Simulation summary

Task: estimate the HSE06@PBE result for a nanosheet of BiSbSe2Te (biaxially strained in plane by +3%).
Answer: VBM depth below vacuum 6.16 eV

Task: estimate the HSE06 result for a nanosheet of copper(I) bromide (CuBr).
Answer: VBM depth below vacuum 6.37 eV

Q: What does PBEsol give for a nanosheet of YInSe2Cl2 (with the lattice vectors of YInTe2Cl2) (remark: doubtful)?
A: The VBM depth below vacuum is 6.60 eV.

Q: What does PBEsol give for a nanosheet of Cu2MnBr6 (with the lattice vectors of Cu2ReBr6)?
A: The VBM depth below vacuum is 5.79 eV.

Task: estimate the PBE result for a sheet of Cd2SbI (remark: doubtful).
Answer: VBM depth below vacuum 4.03 eV

Q: What does LDA give for a nanosheet of ordered Sn0.5Ge0.5S (uniaxial strain εyy = -0.75%, y in-plane and ⊥ shortest lattice vector)?
A: The VBM depth below vacuum is 5.10 eV.

Q: What does PW91 give for a nanosheet of antimony(III) telluride (Sb2Te3)?
A: The VBM depth below vacuum is 4.79 eV.

Q: What does r2SCAN give for a sheet of InBr?
A: The VBM depth below vacuum is 5.38 eV.

Q: What does r2SCAN give for a sheet of InS (-0.5% biaxial strain in its plane)?
A: The VBM depth below vacuum is 5.97 eV.

Task: estimate the optB86b-vdW result for a nanosheet of tungsten ditelluride (WTe2) (biaxially strained in plane by -1%).
Answer: VBM depth below vacuum 4.82 eV

Q: What does PBEsol give for a sheet of AlFeP2S6?
A: The VBM depth below vacuum is 4.43 eV.

Q: What does r2SCAN give for a sheet of CrSBr (+2.4% uniaxial strain in its plane, at right angles to a shortest lattice vector, other dimensions held)?
A: The VBM depth below vacuum is 6.66 eV.

Q: What does PBE give for a nanosheet of bismuth chloride (BiCl3) (biaxially strained in plane by -1.2%)?
A: The VBM depth below vacuum is 7.38 eV.

Task: estimate the HSE06@PBE result for a nanosheet of tungsten dioxide (WO2).
Answer: VBM depth below vacuum 6.74 eV

Q: What does PBE give for a sheet of HfS2?
A: The VBM depth below vacuum is 6.42 eV.

Q: What does HSEsol give for a sheet of WMoS4?
A: The VBM depth below vacuum is 6.27 eV.